H-Ge(110) with one Ge-H bond on each topmost Ge atom, recoil ejection of GeH from the surface, whole GeH group kicked along the outward surface normal, 3 Ge–Ge bonds to the surface, group's Ge atom 1.26 Å below the topmost atom, 1.36 nm² cell, 0 K | r²SCAN (remark: Bader's method divides the host's own bonds unreliably) | Bader charge of the kicked Ge (before the kick): 0.28 e | mean Bader charge of the Ge bonded to it (before the kick): 0.19 e